DFT results

formula, system, method, remark, result
"Pca2_1 Hf0.5Zr0.5O2:(La,Gd) with 3.12% La and 3.12% Gd on the cation sublattice and 1.56% charge-compensating V_O on the O sublattice", "no applied stress, one SQS realization with cell contents Hf15Zr15LaGdO63", DFT (LDA), -, "mean static k value at fixed strain 23.3; static k value along the long a-axis at fixed strain 20.6; ε22(0), electronic plus ionic, at fixed strain 24.7; ε33^S (static, polar axis c) 24.6"
polar orthorhombic (Pca21) ZrO2 with Ba on 3.12% of the cation sites and compensating vacancies on 1.56% of the O sites, "(001) film, 0% biaxial strain, one Zr31BaO63 SQS", r2SCAN+rVV10, not checked against measurements, "mean static k value at fixed strain 25.3; out-of-plane static dielectric constant at fixed strain 27.7; mean optical dielectric constant 5.03; static k value along the long a-axis at fixed strain 21.9; ε22(0), electronic plus ionic, at fixed strain 26.4; ε33^S (static, polar axis c) 27.7"
Al-doped rutile TiO2 with 2 Al replacing Ti and 1 O vacancy per 16 formula units, "lowest arrangement found, (110) film strained 50% of the way to the lattice of RuO2, space group Cm, the ideal rutile cell's axes a ≤ b, single domain at 0 K and fixed strain", DFT-PBEsol, "the same calculation in r2SCAN+rVV10 missed its lab check; the rutile cell can't hold a distortion that may lower it; for one orientation of the dopants; the cell is polar, so this may be a frozen ferroelectric's response; undoped rutile TiO2 comes out much too soft", directionally averaged static relative permittivity εr 81.4; total (electronic + ionic) out-of-plane dielectric constant 87.2; εs along a 76.9; static relative permittivity along the b axis 76.9; static dielectric tensor component εcc 90.3
polar orthorhombic (Pca21) HfO2 with Mg on 3.12% of the cation sites and compensating vacancies on 1.56% of the O sites, "(111) film at +2% biaxial strain, one quasi-random Hf31MgO63 cell", DFT-r2SCAN, not checked against measurements, "mean static k value at fixed strain 24.1; out-of-plane static dielectric constant at fixed strain 22.2; mean optical dielectric constant 4.62; static k value along the long a-axis at fixed strain 20.0; ε22(0), electronic plus ionic, at fixed strain 26.3; ε33^S (static, polar axis c) 26.0"
tetragonal (P42/nmc) ZrO2:Sr with Sr at a cation-site fraction of 3.12% and compensating V_O at an O-site fraction of 1.56%, "-3% biaxial strain relative to the polar phase's (001) plane, lowest-energy orientation for this phase, one Zr31SrO63 SQS cell", r2SCAN+rVV10, this method missed its lab check, mean static k value at fixed strain 39.8; static εzz at fixed strain (z along both the film normal and the fourfold axis) 20.1; lowest eigenvalue of the clamped static dielectric tensor 20.0; intermediate principal clamped static permittivity ε^S 44.4; largest principal static dielectric constant at fixed strain 54.9
t-phase HfO2 (P42/nmc) doped with 6.25% Ta (cation-site basis) and 3.12% N (anion-site basis), "no applied stress, one SQS realization with cell contents Hf30Ta2O62N2", DFT-HSE06, "the same calculation in r2SCAN+rVV10 missed its lab check; the tetragonal cell is distorted, and is tetragonal only on average", mean static k value at fixed strain 27.5; lowest eigenvalue of the clamped static dielectric tensor 17.7; intermediate principal clamped static permittivity ε^S 24.4; largest principal static dielectric constant at fixed strain 40.3
"P42/nmc HfO2 containing 12.5 cation% Y, 6.25 cation% Si and compensating vacancies on 3.12% of O sites", "no applied stress, one SQS realization with cell contents Hf26Y4Si2O62", DFT (LDA), "the same calculation in r2SCAN+rVV10 missed its lab check; the tetragonal cell is distorted, and is tetragonal only on average; the cell is held, and may deform if free", mean static k value at fixed strain 27.9; lowest eigenvalue of the clamped static dielectric tensor 22.5; intermediate principal clamped static permittivity ε^S 27.6; largest principal static dielectric constant at fixed strain 33.6
"P42/nmc Hf0.5Zr0.5O2 containing 6.25 cation% La, 6.25 cation% Al and compensating vacancies on 3.12% of O sites", "no applied stress, one SQS realization with cell contents Hf14Zr14La2Al2O62", DFT-HSE06, "the same calculation in r2SCAN+rVV10 missed its lab check; the tetragonal cell is distorted, and is tetragonal only on average", mean static k value at fixed strain 29.4; lowest eigenvalue of the clamped static dielectric tensor 23.6; intermediate principal clamped static permittivity ε^S 31.2; largest principal static dielectric constant at fixed strain 33.4